DFT results

Compound; Symmetry; Method; Energy of formation [eV per atom]
Bi2Si3O9; #176; r2SCAN meta-GGA; -2.4